| Crystal | Case | Functional | Remark | Nuclear quadrupole coupling constant C_Q of ¹⁷O [MHz] |
|---|---|---|---|---|
| low-density amorphous structure of InGaZnO4 at 5.24 grams per cubic centimetre | O atom (bonded to 1 In and 2 Ga at 1.89 to 2.19 Å), pristine, quenched model 4 | HSE06 on r²SCAN geometries | such values missed their lab check; a learned potential made the glass | 5.63 |